First-principles data

When CrVO4-type gallium phosphate (Cmcm, orthorhombic) (ion: H, by: interstitial, directions: 1) is calculated with HSE06 (on a learned potential's structures, which DFT didn't relax again where its forces were small, with any size correction from that potential's own relaxations, and in HSE06's lattice), the HSE06 migration barrier of interstitial H along the lowest-energy path is 0.18 eV. When Sr6Cr2Ge3WO18 (P-3m1, trigonal) (ion: H, by: interstitial, directions: 1) is calculated with a search for hops corrected in HSE06 (with a learned potential, which alone relaxed some or all structures), the HSE06 migration barrier of interstitial H along the lowest-energy path is 0.3 eV. We ran HSE06 (on a learned potential's structures, which DFT didn't relax again where its forces were small, with any size correction from that potential's own relaxations, and in HSE06's lattice) on AlVSiO5 (Pnma, orthorhombic) (ion: H, by: interstitial, directions: 1) and found that its HSE06 migration barrier of interstitial H along the lowest-energy path is 0.19 eV.